organosilicate glass (SiCOH) in porous form (methyl:Si = 2:3, cell formula Si$_{27}$C$_{18}$O$_{45}$H$_{54}$), one H2O molecule, at the bottleneck in one periodic cell, closest contact 2.32 Å between H of the gas and H of the glass, opening centred 2.4 Å from the nearest atom of the undisturbed structure
functional: transition-state theory on r²SCAN+rVV10
remark: this method missed its lab check on average over such films; the glass is a bond-switching model; may hold only below about 10^5 Pa; one of the path's saddles is unconfirmed, so the barrier may be too low; a lower path may be missing; uncertain by an order of magnitude or more; a real film may be far more permeable
log10 of the permeability in mol/(m s Pa) (that cell's, dilute gas, 25 °C): -10.9

ferroelectric o-phase (Pca21) Hf$_{0.5}$Zr$_{0.5}$O$_{2}$ (001) layer between two grounded Mo (110) contacts, 8 cation planes thick, ordered alloy, bcc Mo strained to fit the film, abrupt single-domain model, polarization counted from cubic fluorite, polarized from bottom to top, with one O vacancy between cation planes 2 and 3 from the bottom, on a site that is fourfold in the bulk, one per 79 Å², neutral cell, planes counted from the interface that the polarization points away from
functional: r²SCAN+rVV10
remark: not checked against measurements
defect-induced band shift relative to the Fermi level in cation plane 7: 0.01 eV
defect-induced band shift relative to the Fermi level in cation plane 8: 0.00 eV

diamond cubic Si [Fd-3m], B on Si's site next to interstitial Mn, in its lowest form at each charge
functional: r²SCAN
lowest principal value of the elastic dipole (positive if it expands the crystal) (charge 0): -9.0 eV
middle principal value of the elastic dipole (positive if it expands the crystal) (charge 0): -6.5 eV
highest principal value of the elastic dipole (positive if it expands the crystal) (charge 0): -5.7 eV

reaction Ru(CO)(NH$_{3}$)(g) + e⁻ → Ru(CO)⁻(g) + NH$_{3}$(g)
functional: CCSD(T)//ωB97X-D3(BJ)
remark: not checked against measurements; spin-contaminated
thermochemical threshold energy at 0 K: -0.06 eV

a-In-Zn-O (cation ratio In:Zn = 1:1), O atom (bonded to 1 In and 2 Zn at 1.87 to 2.06 Å), quenched sample no. 1, free of defects
functional: r²SCAN with semicore states
remark: such values missed their lab check; a learned potential made the glass
quadrupole coupling C_Q of ¹⁷O: 3.90 MHz

gas-phase dissociative ionization e⁻ + AlCl(NMe3) → Al(NMe3)⁺ + Cl + 2 e⁻
functional: ωB97M-V//ωB97X-D3(BJ)
remark: not checked against measurements
thermochemical threshold energy at 0 K: 9.72 eV

HfO$_{2}$:Fe (Pca2₁, 12.5% cation-site substitution, 3.12% of O sites vacant for charge balance), 0 GPa, Hf$_{28}$Fe$_{4}$O$_{62}$ quasirandom supercell, single configuration
functional: GGA-PBEsol
remark: not checked against measurements
lattice constant a: 5.225 Å
lattice constant b: 5.004 Å
lattice constant c: 5.043 Å

TaN–monoclinic HfO$_{2}$–TaN junction with all three layers (001)-oriented, Hf atom (bonded to 6 O at 2.01 to 2.30 Å; 3.1 Å into the monoclinic HfO2(001) from the electrode's outer plane) in a stack
functional: PBEsol ΔSCF on r²SCAN geometries
remark: atoms' shifts narrowly missed their lab check; one small model of the interface; the stack has a lower, rebuilt form; a final state screened by an electron from the metal, up to 1 eV under the poorly screened one; the oxide's binding energies are probably too high
difference of the Hf 4f binding energy from that of gaseous HfF4 (the solid's counted from the Fermi level, and the gas's from the vacuum level): -8.36 eV

interstitial N in a stack of monoclinic ZrO2(010) between TiN(001) electrodes, 2.0 Å from the electrode's outer plane at interface 1, 9.2×10¹³ per cm²
functional: HSE
remark: one site in one model; the defect moves or rebonds away from this site; not checked against measurements
formation energy at the electrode's Fermi level (against N2 molecules): -2.59 eV

SiF$_{4}$ + Si$_{2}$H$_{6}$ → SiHF$_{3}$ + SiH$_{3}$SiH$_{2}$F (gas-phase ligand exchange)
functional: PBE0-D3(BJ)//ωB97X-D3(BJ)
remark: not checked against measurements
reaction enthalpy at 298 K: 27.9 kJ/mol

removal of one fluorine atom from an isolated MnO$_{2}$F molecule to leave MnO$_{2}$
functional: CCSD(T)//ωB97X-D3(BJ)
remark: not checked against measurements; some of this molecule's thresholds have a large triples correction; a ground state's spin is unsure; spin-contaminated
bond dissociation energy at 0 K: 4.60 eV

C$_{2}$H$_{6}$ on am-HfO$_{2}$ with a surface OH concentration of 6.7×10¹⁴ cm⁻², undissociated, 0.84 molecules/nm²
functional: r²SCAN+rVV10
remark: one small patch, and a learned potential made the glass
deformation energy of the surface: 0.00 eV
deformation energy of the adsorbate: 0.00 eV
interaction energy of the deformed adsorbate and surface: -0.46 eV
nonlocal dispersion term of the adsorption energy: -0.27 eV

Pd [Fm-3m, no. 225], H$_{\mathrm{i}}$ migration, without tunneling correction
functional: r²SCAN + harmonic transition-state theory
remark: this method missed its lab check on activation energies; run without spin, though r2SCAN would give the crystal moments
log10 of the diffusivity in m²/s (100 °C): -9.8
log10 of the diffusivity in m²/s (400 °C): -8.6
log10 of the diffusivity in m²/s (800 °C): -8.2
activation energy of diffusion (Arrhenius slope at 400 °C): 0.17 eV
log10 of the diffusion prefactor D0 in m²/s (400 °C): -7.3

amorphous Si3N4 with 4.3 NH2 and 4.3 NH per nm², etch step (*N)2SiF2 + H2O(g) → (*N)SiF2(OH) + *NH (H2O breaking the Si-N back bond; once the site has reacted with 1 HF; the site also has a dative bond to *NH), at the Si that starts bonded to F at 1.64, F at 1.68, N at 1.86, N at 1.96 and N at 1.97 Å, whose 1.96 Å bond breaks, 1.16 nm² cell
functional: HSE06-D3(BJ)//r²SCAN+rVV10
remark: one patch of a glass that a learned potential made; one site of one small amorphous model; the saddle covers only a later part of the step; the surface is metastable, as it has a lower form
calculated gap of the thin slab with its surface states (at the transition state): 4.22 eV

C [Fd-3m], Ti on C's site, in its lowest form at each charge
functional: HSE
lowest principal value of the elastic dipole (positive if it expands the crystal) (charge 0): 11.8 eV
middle principal value of the elastic dipole (positive if it expands the crystal) (charge 0): 43.0 eV
highest principal value of the elastic dipole (positive if it expands the crystal) (charge 0): 43.0 eV

hydroxylated wurtzite ZnO(0001), with 5.6 bridging OH per nm², reaction O-H* + ZnEt2 → O-ZnEt* + C2H6 (first ligand exchange), 1.08 nm² cell
functional: transition-state theory on HSE06-D3(BJ)//r²SCAN+rVV10
remark: r2SCAN+rVV10 missed its lab check on barriers; a barrierless path may exist; a higher saddle may lie on the way; the polar slab has an unscreened field
log10 of the rate constant of crossing the barrier in s⁻¹ (from an intermediate, 100 °C): -2.5
log10 of the rate constant of crossing the barrier in s⁻¹ (from an intermediate, 200 °C): 0.6
log10 of the rate constant of crossing the barrier in s⁻¹ (from an intermediate, 300 °C): 2.7
log10 of the rate constant of crossing the barrier in s⁻¹ (from an intermediate, 400 °C): 4.1